First-principles data

compound & case & method & remark & ¹⁷O quadrupole coupling constant (C_Q) [MHz] \\
\hline
amorphous In-Ga oxide (In:Ga = 1:2) & O atom (bonded to 1 In and 2 Ga; 3.15 Å from the defect) at interstitial H (charge -1; as H on metal; nearest metals Ga at 1.6 Å, Ga at 1.8 Å, Ga at 2.9 Å, Ga at 3.1 Å and In at 3.2 Å) & LAK on r2SCAN geometries & such values missed their lab check; a learned potential made the glass; usually not the lowest form at this charge; includes a lasting rearrangement of the glass & 6.10 \\